DFT results

tetragonal potassium iridium arsenide KIr2As2 (space group I4/mmm, tetragonal) by r2SCAN → PDOS(EF) of iridium 5d orbitals per eV per atom of Ir 0.25, PDOS(EF) of arsenic 4s orbitals per eV per atom of As 0.006, PDOS(EF) of arsenic 4p orbitals per eV per atom of As 0.27
rhombohedral Sr3TeO6 (space group R-3, rhombohedral) by r²SCAN shifted to the HSE06 gap → refractive index n (λ → ∞) 1.81, high-frequency relative permittivity 3.27, real refractive index (589 nm) 1.83, optical birefringence (λ → ∞) 0.017, birefringence value (Δn) at λ = 589 nm 0.017, V-number 50
Zr2Ti3Si4 (space group P21/c) by r2SCAN → formation energy -1.0 eV per atom
rhombohedral intermetallic Mg3NbFe8 (space group R3m, rhombohedral) by r2SCAN → μ0M 1.20 T, spin polarization at EF -31 %
Rb2PbHg2Se4 (space group C2/m) by r²SCAN+rVV10 → ΔE(VB1–VB2) 0.57 eV
rhombohedral Cr2LiAsO6 (space group R3, rhombohedral) by r²SCAN+U → conduction-band effective mass 2.00 m_0
monoclinic ZnGeF4 (space group C2/c, monoclinic) by r²SCAN+rVV10 → effective electron mass at 2° to the c direction 0.49 m_0, effective mass of electrons along the crystallographic b axis 0.62 m_0, conduction-band effective mass 2° off the bc-plane normal 1.0 m_0
triclinic CdPuO6H2 (space group P1, triclinic) by r²SCAN shifted to the HSE06 gap → calculated excess of the optical onset over the energy gap 0.01 eV, direct absorption edge (α = 10 μm⁻¹) 3.52 eV, α_dir(589 nm) 0.00 per μm, ideal solar cell efficiency η (thickness L = 0.5 μm, direct absorption) 10.6 %